Li3Tb2YS6 (space group C2/m); r²SCAN; volume: 21 Å³ per atom